Simulation summary

formula, space group, theory, average Bader charge of Sc [e], average Bader charge of Sn [e], average Bader charge of O [e], average Bader charge of F [e]
ScSnO₂F, P4mm, r2SCAN, 2.12, 1.44, -1.37, -0.83